sodium nitrite [Imm2] / r2SCAN+rVV10 / elastic stiffness constant C$_{33}$: 79.2 GPa / elastic stiffness constant C$_{44}$: 16.2 GPa / elastic stiffness constant C$_{66}$: 9.0 GPa